First-principles data

Calculations on an ordered monolayer of the sulfonic acid C12H26O3S (R-SO3H → RSO3* + H*, R = dodecyl, H* on a surface anion) on bare (0001)-oriented α-Al2O3 substrate with BEEF-vdW on rev-vdW-DF2 geometries (remark: not checked against measurements; a small difference, which magnifies errors) yield an incremental reaction energy per added molecule (2.56 → 3.41 nm⁻², negative if exothermic) of -3.9 eV and an incremental reaction energy per added molecule (3.41 → 5.11 nm⁻², negative if exothermic) of -0.4 eV.